Computed values

Q: What does DFT (r2SCAN) give for Mn-segregated Ru(0001)/TaN(0001) coincidence interface, with TaN in the WC prototype and N-terminated (substitution at the most compressed Ru site, coverage one solute per 1.01 nm², 16 and 13 surface cells matched, relative rotation 13.9°, TaN strained 2.2% and 2.2%) (remark: not checked against measurements; an idealized interface, with no sites tried inside the TaN)?
A: The segregation energy from a substitutional site in bulk Ru (negative if bound) is -0.98 eV.